tetragonal HfZn2Al in #123; r²SCAN; average volume per atom: 16.1 A^3/atom
monoclinic LiBiO2(OH)2 in #14; r2SCAN+D4; shear elastic modulus: 55 GPa; Young's modulus: 136 GPa
tetragonal Ni5Zn2SiB2 in #127; r²SCAN; volumetric mass density: 7.76 g/cm^3; E_hull (compound itself excluded from the hull): 64 meV atom⁻¹; cohesive energy per atom: 4.61 eV atom⁻¹; density of states at the Fermi energy: 0.40 per eV per atom
HgCd3In5Ga3S16 in R3m; r²SCAN; volumetric mass density: 4.91 g/cm^3; E_hull (compound itself excluded from the hull): 60 meV atom⁻¹; cohesive energy per atom: 3.28 eV atom⁻¹
Li2Zr7N10 in C2/m; r²SCAN; volumetric mass density: 5.51 g/cm^3; cohesive energy per atom: 6.42 eV atom⁻¹
hexagonal Cs3As in #185, (21-30) surface; r2SCAN+rVV10 (remark: may be polar); surface formation energy: 0.27 J/m2
trigonal Na3Ge3TaSi2O14 in #150, (10-10) surface; r²SCAN; surface formation energy: 1.29 J/m2
monoclinic InSnBr4 in #12; r²SCAN; ε∞ (r2SCAN): 4.26
orthorhombic RbNbTeO6 in #46; r²SCAN; average volume per atom: 15.2 A^3/atom
CsRbSc2O4 in P-6m2; HSE; calculated Eg: 4.11 eV
trigonal Sr6Cr2Ge3WO18 in #164, element: O, temperature: 1200, vacancies: 2; PET-OMat corrected by r2SCAN, by classical dynamics; log₁₀ Dtr of O (or upper bound) at 1200 K for a vacancy fraction of 2% on its sublattice (classical MD, DFT-corrected potential): -6.42 cm²/s; log₁₀ of the MD-simulated 1200 K O ionic conductivity σ (O vacancy fraction 2%, DFT-corrected machine-learning potential, may be an upper limit): -0.68 S/cm; activation energy of oxygen self-diffusion with 2% vacancies on the oxygen sublattice from molecular dynamics with a DFT-corrected interatomic potential: 0.54 eV
monoclinic Sr3AlN3 in #14; r2SCAN+rVV10; bulk elastic modulus: 75 GPa